Computed values

HSE06 gives a (11-20)-oriented surface of InAl4N2P3 (#160) (3.6 Å film) an E_vac − E_VBM of 6.15 eV.
HSE06 predicts that a (001)-oriented surface of alpha-NaSbS2 (11.3 Å film) has an E_vac − E_VBM of 5.20 eV.
N12-SX gives a freestanding sheet of Ag2WSe4 an E_vac − E_VBM of 5.43 eV.
r²SCAN predicts that a freestanding sheet of Sn2NiF6 (#147) (2 layers) has an E_vac − E_VBM of 6.90 eV.
GGA-PBEsol predicts that a (110)-oriented surface of HgF2 (#225) (9.8 Å film) has an E_vac − E_VBM of 7.34 eV.
r²SCAN gives a (110)-oriented surface of HfTiSe4 (#74) (12.9 Å film) an E_vac − E_VBM of 5.62 eV.
LDA predicts that a sheet of Ca2HgBr6 (C2/m) (3 layers) has an E_vac − E_VBM of 7.47 eV.
GAM predicts that a (001)-oriented surface of CsZnBr3 (#12) (11.6 Å film) has an E_vac − E_VBM of 6.29 eV.
r²SCAN gives a (11-20)-oriented surface of Ga2Al2P3As (#156) (9.7 Å film) an E_vac − E_VBM of 5.76 eV.
vdW-DF2 predicts that the (001) surface of Sn3Se4 (C2/m) (6.2 Å film) has an E_vac − E_VBM of 4.86 eV.
HSEsol gives a (001)-oriented surface of Cs4RuO4 (#87) (11.8 Å film) (remark: not the ground state) an E_vac − E_VBM of 2.90 eV.
HISS gives the (001) surface of Ca2SiO4 (C2/c) (14.9 Å film) an E_vac − E_VBM of 8.26 eV.